Computed values

crystal  case  functional  remark  intrinsic coercive field from the path's steepest slope (forward) [MV/cm]  intrinsic coercive field from the path's steepest slope (backward) [MV/cm]
cation-deficient wurtzite Zn₀.₆₇Mg₀.₃₃O with 2.08% of cation sites vacant to compensate Ga on 4.17% of cation sites  stress-free, one quasi-random Zn29Mg16Ga2O48 cell, uniform polarization reversal through the layered hexagonal structure  PBEsol  the same calculation in r2SCAN+rVV10 missed its lab check; real films switch at far lower fields  10.8  9.8
polar orthorhombic (Pca21) HfO₂ with Sn on 6.25% of the cation sites  (111) film at 0% biaxial strain, one quasi-random Hf30Sn2O64 cell, uniform polarization reversal through the tetragonal structure  r²SCAN  the same calculation in r2SCAN+rVV10 missed its lab check; real films switch at far lower fields  21.0  19.9